Computed values

We ran r²SCAN+U+rVV10 on rutile (titania) and found that its density is 4.26 g/cc. In the lab, it shows a density of 4.17 g/cm³ (rutile).